compound, space group, case, functional, remark, result
gas-phase dissociative electron attachment e⁻ + MnCp(CO)2(CNMe) → MnCp(CO)(CNMe)⁻ + CO, -, CNMe: methyl isocyanide, r²SCAN-D4//ωB97X-D3(BJ), not checked against measurements; the double hybrid and the other functionals disagree, 0 K thermochemical threshold energy 1.04 eV
layered hexagonal Zn0.67Mg0.33O (flatness imposed) with an Se content of 4.17% on the anion sublattice, -, "fully relaxed Zn32Mg16O46Se2 supercell, one special quasi-random structure", LDA, not checked against measurements, cell parameter a 3.425 Å; cell length c 4.414 Å
Co(0001) (clean surface), -, "C atom (bonded to 2 C and S, and to Co of the surface) of intact adsorbed PhSH, adsorption density 1.19 nm⁻²", r²SCAN on r²SCAN+rVV10 geometries, "at best metastable, as a reacted form is lower", "atoms-in-molecules (AIM) charge on C in the ground state -0.20 e; final-state Bader charge of C, including the core-hole charge -1.27 e; gain in QTAIM electron population of the adsorbate due to the core hole (exaggerates the charge transfer) 0.96"
β-silicon nitride, -, "Re_Si defect, charge 0, spin 1/2, about Cs symmetry, nucleus: N with 2 Si at 1.72 Å and 1 Re at 2.04 Å, 2.04 Å from the atom with the most spin", r²SCAN on HSE06 geometries, -, ¹⁴N nuclear quadrupole coupling constant -2.41 MHz; N↑ − N↓ in the atom's Voronoi cell 0.035 electrons
AlN (P63mc) at a doping level of 3.0×10²¹ cm⁻³ (6.25% substitution of N by O), -, "neutral dopants in a periodic supercell, undoped r2SCAN lattice parameters, without SOC", LAK on r²SCAN geometries, not checked against measurements, E_V(doped) − E_V(undoped) with the host cores aligned -0.136 eV; unfolded weight at the valence band edge E_v 96 %; O character of the VBM 1.5 %; ΔE_C on doping (host-core aligned) -0.770 eV; Bloch character retained by the conduction band edge 70 %; O character of the CBM 13 %
CH* dissociation to C* and H* on the Al/Co termination of CoAl(110), -, -, harmonic transition-state theory on rev-vdW-DF2, this method missed its lab check on barriers, log10 of the backward rate constant in site⁻¹ s⁻¹ at 300 °C and unit coverages 4.0
"Sr-doped polar orthorhombic (Pca2_1) HfO2 with Sr on 3.12% of cation sites, compensating vacancies on 1.56% and uncompensated vacancies on 1.56% of the O sites", -, "fully relaxed Hf31SrO62 supercell, one special quasi-random structure", HSE, not checked against measurements, "one third of the trace of the static dielectric tensor at fixed strain 21.1; one third of the trace of the optical dielectric tensor 4.50; static dielectric constant for E ∥ a (long axis), clamped cell 18.7; low-frequency dielectric constant along [010], clamped cell 22.3; static relative permittivity ε_r along the polar c-axis at constant strain 22.4"
In on Hf's site near the interface of amorphous HfO2 on amorphous InGaZn4O7, -, "0.6 Å into the amorphous HfO2 from interface 2, at a site bonded to 7 O", HSE, one site in one model; this method missed its lab check, "isotropic part of the 17O hyperfine tensor at the atom with the largest spin, charge state 0 -47.3 MHz"
monoclinic hafnia, P2_1/c, "Mg_Hf–V_O center, O site with 4 Hf ligands, mean bond length 2.20 Å, net spin moment 1 μB when the charge is -1 and 0 μB when it is -2, metastable geometry at charge -1", HISS, the host also self-traps holes; such values missed their lab check, photoluminescence linewidth at 0 K for recombination of a valence-band hole with the defect in charge state -2 0.50 eV
zinc-blende gallium(III) arsenide, F-43m, "Zn_Ga–V_As center, charge +1, spin 1/2, about Cs symmetry, nucleus: Ga with 4 As at 2.45 to 2.47 Å, 4.04 Å from the atom with the most spin", DD-PBE0 on HSE06 geometries, this charge is never the stable one; the isotropic part lacks core polarization, isotropic hf interaction constant a of ⁶⁹Ga 57.5 MHz; Ga-69 dipolar hyperfine constant A_dip (A∥ = A_iso + 2A_dip) 4.34 MHz
a regular Hf-O bond near the interface of orthorhombic Hf0.5Zr0.5O2(100) on amorphous Al2O3, -, "0.0 Å into the amorphous Al2O3 from interface 1, total charge 0, reaction: among the atoms of Hf-O + H2O, a step that breaks Al-O, Al-O, Al-O and O-H and forms Zr-O, Hf-O, Al-O, Al-O, Al-O and O-H", r²SCAN, one path at one site in one model; not checked against measurements, "energy difference between final and initial states, E_f − E_i 0.08 eV"
interstitial H in amorphous In-Ga-Mg oxide (In:Ga:Mg = 1:1:1), -, mean over samples, HISS + transition-state theory with r²SCAN prefactors, "a learned potential made the glass; the activation energy is too high, to judge by measurements on In-Ga-Zn oxides", "E_a from an Arrhenius fit of the defect diffusivity over 100–400 °C, charge state +1 1.50 eV"
gaseous TaHF3, -, name: trifluorohydridotantalum, G0W0@ωB97X-D3(BJ)//ωB97X-D3(BJ), not checked against measurements, "binding energy of occupied level 7 counted down from the HOMO, degenerate levels counted once 16.7 eV; binding energy of occupied level 8 counted down from the HOMO, degenerate levels counted once 17.5 eV; binding energy of occupied level 9 counted down from the HOMO, degenerate levels counted once 36.3 eV; binding energy of occupied level 10 counted down from the HOMO, degenerate levels counted once 37.1 eV"
a-Al2O3 (7.2 OH/nm²), -, "O atom (bonded to H and C; accepting an H bond from O, donating 2 H bonds to O) of intact adsorbed 2,2,6,6-tetramethyl-3,5-heptanedione (enol), adsorption density 0.45 nm⁻²", PBEsol ΔSCF on r²SCAN+rVV10 geometries, "its lab check passed, but had no case like this; one small patch, and a learned potential made the glass; the surface is metastable, as it has a lower form", binding energy E_b of the oxygen 1s level with respect to the vacuum level of the surface without adsorbates (calibrated to one measured line) 538.86 eV; ΔBE(O 1s) vs. the substrate peak 2.82 eV
zinc-blende indium(III) phosphide, F-43m, "C_i defect, q = +2", HSE, "from a small supercell, whose images affect the defect strongly", d(C–P) to the closest P atom 1.59 Å; spring constant for stretching between carbon and the closest phosphorus atom 47.5 eV/Å²; d(C–In) to the closest In atom 2.25 Å; spring constant for stretching between carbon and the closest indium atom 8.0 eV/Å²; carbon–indium separation for the 2nd through 4th closest neighboring indium atoms 3.18 Å; C–In stretching force constant for the 2nd to 4th nearest In atoms -0.2 eV/Å²
ruthenium monosilicide (RuSi), Pm-3m, W_Si defect, PBEsol on r²SCAN geometries, not checked against measurements; may not be converged with the cell's size, solution energy of W relative to bulk W and bulk Si 3.04 eV
RuO(CH3)3F···Al(CH3)2F product complex formed by gas-phase ligand exchange between RuO(CH3)2F2 and Al(CH3)3, -, S = 0, ωB97X-D3(BJ), -, d(Ru–F) for the bond broken by the reaction 2.42 Å; Ru-F Mayer bond order (bond broken by the reaction) 0.21; d(Al–C) for the bond broken by the reaction 3.38 Å; Al-C Mayer bond order (bond broken by the reaction) 0.00; separation of the ruthenium and carbon atoms between which the reaction forms a bond 2.06 Å; Mayer bond order of the new Ru–C bond made by the reaction 1.02
surface-fluorinated monoclinic HfO2(-111) (F coverage: 18.3 atoms/nm²), -, "reaction Hf(PEt3)* + 4 F* → Hf vacancy + HfF4(PEt3)(g) at a top Hf atom (originally bonded to 6 F; already out on the surface, 6.3 Å from its lattice site), after surface restructuring, in a cell of 1.31 nm²", ωB97M-V//r²SCAN+rVV10, "not checked against measurements; the surface has many rebuilt forms, and lower ones may exist; the surface is metastable, as it has a lower form", energy cost of releasing the etch product from the surface into the gas phase 3.67 eV
Hf, P63/mmc, "in shear on (0001) along [1-100], other stresses relaxed", GGA-PBEsol, -, shear component of the Cauchy stress at an imposed shear strain of 15.8% 5.45 GPa; shear component of the Cauchy stress at an imposed shear strain of 17.5% 5.33 GPa; shear component of the Cauchy stress at an imposed shear strain of 21% -0.49 GPa
Ta(110) (clean surface), -, "surface Ta atom (bonded to H and 10 Ta, and to 2 B of the adsorbate; level with the adsorbate-free surface's top heavy atom; one of 2 alike) beside reacted B2H6 (split into 2 × BH2 (on Ta) and 2 × H (on Ta)), adsorption density 0.81 nm⁻²", PBEsol ΔSCF on r²SCAN+rVV10 geometries, "its lab check passed, but had no case like this; other products may be lower", Ta 4f7/2 core-level binding energy relative to E_F (calibrated against one experimental peak) 21.89 eV; ΔBE(Ta 4f7/2) vs. the substrate peak 0.32 eV
polar orthorhombic (Pca21) ZrO2 with Gd on 12.5% of the cation sites and F on 6.25% of the anion sites, -, "unstressed, a single quasi-random Zr28Gd4O60F4 supercell, uniform P reversal in which polar and spacer layers trade places", r²SCAN, not checked against measurements, "switching barrier E_b 75.3 meV per formula unit; end-point energy difference of the switching path (final minus initial) at fixed dopant arrangement 64.4 meV per formula unit; spontaneous polarisation along c, taken as half the switched charge 46.0 μC/cm2"
Ag at the Σ11 (332)[1-10] symmetric tilt grain boundary in bcc Mo, -, "substituting for Mo, 1.07 solute atoms per nm²", r²SCAN, -, "min. Ag-Mo interatomic distance, d_min 2.60 Å; net Bader charge of the Ag solute atom -0.80 e; Δδ_n (normal expansion, relative to clean GB) 0.01 Å"
wurtzite aluminum nitride, -, "C_N–Zn_Al center, charge 0, atom: Zn with 3 N at 1.96 Å and 1 C at 2.24 Å, part of the defect", r²SCAN, the ground state's spin is unsure, QTAIM atomic charge of Zn in the ground state 1.06 e
oxygen interstitial (O_i) in the vicinity of the Al2O3–4H-SiC(0001) interface, -, "0.4 Å into the amorphous Al2O3 from interface 2, the C face, (000-1), of 4H-SiC against Al2O3, bonded to 1 C + 2 Si at charge +2, bonded to 1 Al + 1 C at charge -2", HSE, one site in one model; its depth differs with its charge; this method missed its lab check, U_eff = E(q+1) + E(q−1) − 2E(q) at q = +1 -1.27 eV
amorphous indium zinc oxide with an atomic In:Zn ratio of 1:3, -, "O atom (bonded to 1 In and 3 Zn at 1.92 to 2.13 Å), melt-quench model no. 7, without defects", r²SCAN, such values missed their lab check; a learned potential made the glass, ¹⁷O quadrupolar coupling constant C_Q -1.96 MHz; quadrupolar asymmetry 0.78
unmodified aluminum (111), -, "ordered monolayer of the phosphonic acid C12H27O3P (R-PO(OH)2 → RPO3H* + ½ H2, R = dodecyl)", r²SCAN+rVV10 on rev-vdW-DF2 geometries, "not checked against measurements; a thicker slab binds a little more weakly; a small difference, which magnifies errors", reaction energy per additional molecule as coverage goes from 3.63 to 4.15 nm⁻² (negative if favourable) -3.0 eV; reaction energy per additional molecule as coverage goes from 4.15 to 4.84 nm⁻² (negative if favourable) -3.6 eV
N3Ta4, I4/mmm, "C diffusing interstitially, kick-out of N by C, fastest direction within the (001) plane, 1 bar each of CH4 and H2, dilute limit, no compound formation", RPBE + harmonic transition-state theory on rescaled r²SCAN geometries and vibrations, not checked against measurements; a lower path may have been missed, base-10 logarithm of the permeability in atoms per meter per second at 100 °C -36.4
clean Si(001)-2×1, -, "reaction GeH3Cl(g) → GeH3* + Cl* (dissociative adsorption; the two halves go to facing atoms of two dimer rows) at whichever two nearby dimer atoms give the lowest path (bare Si and bare Si), 2.36 nm² cell", RPBE//r²SCAN+rVV10, "r2SCAN+rVV10 missed its lab check on barriers; a state with two lone dangling bonds may have a lower, spin-polarized form; the saddle may be that of another motion", activation barrier relative to the adsorbed state 0.00 eV
"bare Ge(100), with buckled dimers (p(2×2))", -, "band of the C-H stretch of CH3 bonded to N (the 3rd highest in wavenumber of 3 such; one mode per cell) at the reacting site after the step Hf(NMe2)4 → Hf(NMe2)3* + NMe2*, 1.3 nm² cell", rev-vdW-DF2, not checked against measurements; the product may have lower forms, IR intensity per cell from the dynamic dipole normal to the surface 14 km/mol
180° domain wall on the (11-20) plane in wurtzite Zn0.833Be0.167O, -, "armchair-type inversion domain boundary, one disorder realization with 240 sites", r²SCAN+rVV10, not checked against measurements, domain wall energy 238 mJ/m²; average activation energy per unit wall area for moving a flat domain wall by one step 153 mJ/m²
non-crystalline In–Ga–Zn oxide with [In]:[Ga]:[Zn] = 1:4:1, -, "O atom (bonded to 1 In and 2 Ga; 3.80 Å from the defect) at interstitial H (charge +1; as a hydroxyl; nearest metals Ga at 2.4 Å, Ga at 2.6 Å, In at 2.6 Å, Zn at 2.8 Å and In at 3.3 Å)", HSE06 on r²SCAN geometries, such values missed their lab check; a learned potential made the glass; includes a lasting rearrangement of the glass, ¹⁷O quadrupolar coupling constant C_Q 5.16 MHz
monoclinic zirconium dioxide, P2_1/c, "As_O defect, O site with 4 Zr ligands, mean bond length 2.21 Å, net spin moment 0 μB when the charge is +5 and 1 μB when it is +4, metastable geometry at charge +5", r²SCAN, it has rearranged away from the named sites; one charge is never the lowest (negative U); an unsure charge correction; such values missed their lab check, "lattice relaxation energy in charge state +5, starting from the relaxed structure of charge state +4 1.37 eV; Huang–Rhys factor in charge state +5, starting from the geometry of charge state +4 47; 1D effective phonon energy ħΩ, charge +5, +5/+4 CCD 25 meV; lattice relaxation energy in charge state +4, starting from the relaxed structure of charge state +5 2.44 eV; Huang–Rhys factor in charge state +4, starting from the geometry of charge state +5 98; 1D effective phonon energy ħΩ, charge +4, +5/+4 CCD 23 meV"